PBE0, of the electrons alone, at long wavelengths gives triclinic NaAlSi6O(CN2)4N6 [P1, No. 1] a linear birefringence of 0.298 and an optical index n of 1.719.